DFT results

Crystal & Symmetry & System & Functional & Remark & Result \\
\hline
Zn2SnO4 & P4122 & interstitial Mo & DD-RSH-CAM & the guest may have taken a host atom's site; this charge state isn't settled & shortest Mo–O bond length, q = +4 1.93 angstrom; shortest Mo–O bond length, q = +3 2.06 angstrom \\
dissociation of adsorbed CoH(PF3)4 into adsorbed Co(PF3)4 and H on Co/Si-terminated CoSi(100) with 6.4 preadsorbed Cl atoms per nm² & - & slab area 1.56 × 10⁻¹⁴ cm² per cell & harmonic transition-state theory on r²SCAN+rVV10//rev-vdW-DF2 & the same calculation in rev-vdW-DF2 missed its lab check on clean surfaces' barriers; the slab's lower magnetic state isn't used; may be too fast, as any rise to the separated fragments isn't counted & log10 of the forward rate constant in s⁻¹ at 200 °C -1.1; log10 of the forward rate constant in s⁻¹ at 300 °C 1.1; log10 of the forward rate constant in s⁻¹ at 400 °C 2.7; log10 of the reactive sticking probability at 300 °C, assuming no blocking by the layer -11.9 \\
Ta2Si (ditantalum silicide) & I4/mcm, tetragonal & free-standing 0.83 nm diameter [100] nanowire, 21 atoms/cell, cell formula Ta14Si7 & DFT (r2SCAN) & magnetic here, unlike the bulk, perhaps spuriously; functionals differ widely on its moments; another spin state competes; another spin state is nearly tied, and may conduct very differently & density of states at the Fermi level 0.368 states/(eV atom) \\
alpha-alumina & - & C-on-O substitution neighboring a C-on-Al substitution (CO–CAl), charge 0, C1 symmetry, atom: the other of the defect's two C, with 1 C and 2 O as neighbours & DFT (r2SCAN) & - & highest single-atom vibrational wavenumber with all other atoms frozen 1265 cm^-1; Einstein wavenumber along the intermediate principal axis (all other atoms fixed) 935 cm^-1; lowest vibrational wavenumber from the single-atom partial Hessian (all other atoms frozen) 676 cm^-1 \\
RhAl (rhodium aluminide) & Pm-3m, cubic & Si-on-Rh substitution (SiRh), rich limits from the elemental reference phases or the onset of spontaneous vacancy formation, neglecting secondary compound phases & RPBE on r²SCAN geometries & not checked against measurements & dissolution energy of Si from bulk Si (Rh-rich) 3.15 eV; dissolution energy of Si from bulk Si (Al-rich) 1.57 eV \\
InGaZnO4 (IGZO) & P2/m, monoclinic & Li-on-Zn substitution neighboring an Al-on-Zn substitution (LiZn–AlZn), Ga and Zn ordered in rows, charge +1, spin 1/2, about C1 symmetry, nucleus: Zn with 4 O at 1.96 to 2.04 Å, 2.04 Å from the atom with the most spin & r²SCAN on HSE06 geometries & - & quadrupole coupling constant of ⁶⁷Zn 12.7 MHz; Voronoi spin population of the atom 0.003 electrons \\
hydroxylated monoclinic HfO2 (-111) facet with 2.3 terminal OH and 2.3 μ-OH groups per nm² & - & C atom (in C4H13HfN2; bonded to 3 H and N; one of 4 alike) of the adsorbed product of the step O-Hf(NMe2)3* → O-HfH(NMe2)2* + MeN=CH2 (earlier: Hf(NMe2)4 binds at O-H and loses NMe2 as HNMe2), 0.76 nm⁻² coverage & PBEsol ΔSCF on r²SCAN+rVV10 geometries & not checked against measurements; the product may have lower forms & C 1s CLS referenced to C bonded to 3 H and N in free Hf(NMe2)4, average of 8 like atoms -0.27 eV \\
cubic yttrium oxide & - & H in an interstitial position neighboring H in an interstitial position (H_i–H_i), charge +1, spin 1/2, about C1 symmetry, nucleus: O with 4 Y at 2.24 to 2.32 Å and 1 H at 2.54 Å, 2.54 Å from the atom with the most spin & hybrid DFT (HSE06) & this charge is never the stable one & PAW-sphere p spin population of the atom 0.046 electrons \\
GeO2 glass & - & one triplet O2 molecule & r²SCAN on r²SCAN+rVV10 geometries & not checked against measurements; a learned potential made the glass; the search can miss sites where the gas takes an electron or reacts & incorporation energy at the lowest-energy site (relative to the isolated gas species, negative if bound, median of 5 supercells) -0.08 eV \\
Si-H bond scission in SiH(NH2)2-H by OH⁻ in aqueous solution, as a model of hydrogen-rich nitride or polysilazane & - & 3 additional explicit water molecules, 1 M etchant, associative pathway, not the lowest path found & ωB97M-V/SMD//B3LYP-D4 & this method missed its lab check & activation free energy at 25 °C (largest rise from the reactants or any earlier minimum) 65.1 kJ/mol \\
monoclinic P21/c Hf0.5Zr0.5O2 with 6.25% cation-site Tb doping and 1.56% of O sites vacant for charge compensation & - & unstressed, disorder represented by a single Hf15Zr15Tb2O63 quasirandom cell & r²SCAN+rVV10 & not checked against measurements & K_VRH 190 GPa; isotropic aggregate shear modulus, (G_V + G_R)/2 91 GPa \\
gas-phase ligand-exchange reaction SiF2(CH3)2 + Al(CH3)3 → SiF(CH3)3 + Al(CH3)2F & - & - & transition-state theory with Eckart tunneling on r²SCAN-D4//ωB97X-D3(BJ) & not checked against measurements & log₁₀ of the second-order rate constant (cm³ molecule⁻¹ s⁻¹) in the infinite-pressure limit at 100 °C -23.0; log₁₀ of the second-order rate constant (cm³ molecule⁻¹ s⁻¹) in the infinite-pressure limit at 200 °C -21.4; log₁₀ of the second-order rate constant (cm³ molecule⁻¹ s⁻¹) in the infinite-pressure limit at 300 °C -20.3; log₁₀ of the second-order rate constant (cm³ molecule⁻¹ s⁻¹) in the infinite-pressure limit at 400 °C -19.5 \\